Simulation summary

HISS predicts that a Si dangling bond (backed by two Ge and one Si) with added NH2 near the interface of HfO2/SiO2 on Si0.75Ge0.25(001) strained to Si (depth 0.6 Å in Si0.75Ge0.25, interface 4 = lower (001) Si0.75Ge0.25 face meeting SiO2) (remark: one site in one model; the site was built around H, so may be tight; a lower structure may be missing; the passivant also bonds to other atoms; not checked against measurements) has a passivation reaction energy (negative if exothermic) exchanging atoms with N2 molecules and H2 molecules (Fermi level at mid-gap of Si0.75Ge0.25) of -1.89 eV and a passivation reaction energy (negative if exothermic) from NH3, releasing 1/2 H2 (Fermi level at mid-gap of Si0.75Ge0.25) of -0.67 eV.
r2SCAN meta-GGA predicts that a near-interfacial (V_O + NH) defect in a-SiO2/a-InGaZnO4 heterostructure model 2 (1.7 Å deep in a-SiO2, measured from interface 1) (remark: one site in one model; includes a wider rearrangement of the stack; not checked against measurements) has a passivation reaction energy (negative if exothermic) exchanging atoms with N2 molecules and H2 molecules (Fermi level at mid-gap of amorphous InGaZnO4) of -2.28 eV and a passivation reaction energy (negative if exothermic) from NH3, releasing H2 (Fermi level at mid-gap of amorphous InGaZnO4) of -1.29 eV.
r2SCAN meta-GGA predicts that V_O with NH added, near the amorphous Al2O3/amorphous InGaZnO4 interface (6.4 Å deep in a-InGaZnO4, measured from interface 1) (remark: one site in one model; the defect moves or rebonds away from this site; a lower structure may be missing; the passivant doesn't stay bonded at the defect; includes a wider rearrangement of the stack; not checked against measurements) has a passivation reaction energy (negative if exothermic) exchanging atoms with N2 molecules and H2 molecules (Fermi level at mid-gap of amorphous InGaZnO4) of 1.96 eV and a passivation reaction energy (negative if exothermic) from NH3, releasing H2 (Fermi level at mid-gap of amorphous InGaZnO4) of 2.95 eV.
r2SCAN meta-GGA gives an O vacancy with added NH near the interface of amorphous HfO2 on amorphous In2O3 (2.4 Å into the amorphous In2O3 from interface 1) (remark: one site in one model; a lower structure may be missing; the passivant doesn't stay bonded at the defect; includes a wider rearrangement of the stack; not checked against measurements) a passivation reaction energy (negative if exothermic) exchanging atoms with N2 molecules and H2 molecules (Fermi level at mid-gap of amorphous In2O3) of 1.44 eV and a passivation reaction energy (negative if exothermic) from NH3, releasing H2 (Fermi level at mid-gap of amorphous In2O3) of 2.43 eV.
HISS gives a regular Si-Si bond with added NH near the interface of SiO2 on Si(001) (model 3) (1.6 Å into the Si from interface 1) (remark: one site in one model; a lower structure may be missing; not checked against measurements) a passivation reaction energy (negative if exothermic) exchanging atoms with N2 molecules and H2 molecules (Fermi level at mid-gap of Si) of -1.43 eV and a passivation reaction energy (negative if exothermic) from NH3, releasing H2 (Fermi level at mid-gap of Si) of -0.20 eV.
r2SCAN meta-GGA gives an O vacancy with added NH near the interface of amorphous HfO2 on amorphous InGa3Zn2O8 (0.2 Å into the amorphous HfO2 from interface 1) (remark: one site in one model; includes a wider rearrangement of the stack; a lower structure may be missing; the passivant doesn't stay bonded at the defect; not checked against measurements) a passivation reaction energy (negative if exothermic) exchanging atoms with N2 molecules and H2 molecules (Fermi level at mid-gap of amorphous InGa3Zn2O8) of -0.74 eV and a passivation reaction energy (negative if exothermic) from NH3, releasing H2 (Fermi level at mid-gap of amorphous InGa3Zn2O8) of 0.25 eV.
HISS predicts that a C dangling bond (backed by three Si) with added NH2 near the interface of SiO2 on the polar faces of 4H-SiC (at a depth of 0.9 Å in 4H-SiC, measured from interface 2 between its C face (000-1) and SiO2) (remark: one site in one model; the site was built around H, so may be tight; a lower structure may be missing; not checked against measurements) has a passivation reaction energy (negative if exothermic) exchanging atoms with N2 molecules and H2 molecules (Fermi level at mid-gap of 4H-SiC) of -1.46 eV and a passivation reaction energy (negative if exothermic) from NH3, releasing 1/2 H2 (Fermi level at mid-gap of 4H-SiC) of -0.23 eV.
r2SCAN meta-GGA predicts that V_O with NH added, near the amorphous HfO2/amorphous InGaZn4O7 interface (0.2 Å deep in a-HfO2, measured from interface 1) (remark: one site in one model; the defect moves or rebonds away from this site; a lower structure may be missing; the passivant doesn't stay bonded at the defect; includes a wider rearrangement of the stack; not checked against measurements) has a passivation reaction energy (negative if exothermic) exchanging atoms with N2 molecules and H2 molecules (Fermi level at mid-gap of amorphous InGaZn4O7) of 1.89 eV and a passivation reaction energy (negative if exothermic) from NH3, releasing H2 (Fermi level at mid-gap of amorphous InGaZn4O7) of 2.88 eV.
r2SCAN meta-GGA gives V_O with NH added, near the amorphous HfO2/amorphous In3GaZn2O8 interface (0.5 Å deep in a-In3GaZn2O8, measured from interface 1) (remark: one site in one model; a lower structure may be missing; not checked against measurements) a passivation reaction energy (negative if exothermic) exchanging atoms with N2 molecules and H2 molecules (Fermi level at mid-gap of amorphous In3GaZn2O8) of -0.63 eV and a passivation reaction energy (negative if exothermic) from NH3, releasing H2 (Fermi level at mid-gap of amorphous In3GaZn2O8) of 0.36 eV.
HSE06 hybrid DFT gives an O vacancy with added NH near the interface of Si4O5N2 on Si(001) (0.3 Å deep in a-Si4O5N2, measured from interface 1) (remark: one site in one model; not checked against measurements) a passivation reaction energy (negative if exothermic) exchanging atoms with N2 molecules and H2 molecules (Fermi level at mid-gap of Si) of -2.13 eV and a passivation reaction energy (negative if exothermic) from NH3, releasing H2 (Fermi level at mid-gap of Si) of -1.02 eV.
HISS gives V_O with NH added, near the amorphous Al2O3/amorphous InGaZn4O7 interface (0.2 Å deep in a-Al2O3, measured from interface 1) (remark: one site in one model; a nearby site is lower; a lower state of another sort isn't counted; a lower structure may be missing; not checked against measurements) a passivation reaction energy (negative if exothermic) exchanging atoms with N2 molecules and H2 molecules (Fermi level at mid-gap of amorphous InGaZn4O7) of 0.48 eV and a passivation reaction energy (negative if exothermic) from NH3, releasing H2 (Fermi level at mid-gap of amorphous InGaZn4O7) of 1.70 eV.
HISS predicts that an O vacancy with added NH near the interface of amorphous Al2O3 on bixbyite In2O3(001) (0.1 Å deep in a-Al2O3, measured from interface 1) (remark: one site in one model; a nearby site is lower; a lower state of another sort isn't counted; a lower structure may be missing; not checked against measurements) has a passivation reaction energy (negative if exothermic) exchanging atoms with N2 molecules and H2 molecules (Fermi level at mid-gap of bixbyite In2O3) of 1.90 eV and a passivation reaction energy (negative if exothermic) from NH3, releasing H2 (Fermi level at mid-gap of bixbyite In2O3) of 3.12 eV.